{"formula": "LaIr₂GaGe(100) surface", "sg": "P4/nmm, tetragonal", "case": "12.6 Å film", "xc": "HSE", "density of states within about 0.2 eV of the Fermi energy [states/eV per atom]": 0.404}
{"formula": "CuClI", "sg": "C2/m, monoclinic", "xc": "r2SCAN+D3(BJ)", "density of states within about 0.2 eV of the Fermi energy [states/eV per atom]": 0.480}